Calculated properties

Task: estimate the r2SCAN+rVV10 result for the reaction Si3H8(g) → Si2H5* + SiH3* (dissociative adsorption) at two neighbouring atoms of a step's edge (bare Si and bare Si) on Si(001)-(2×1):H surface with SB steps of the nonrebonded type, bare only at the reaction site (surface cell area 4.73 nm²).
Answer: product Si-Si bond distance (shorter of the two bonds formed) 2.34 Å and Si–Si interatomic distance in the product geometry, longer of the two new bonds 2.35 Å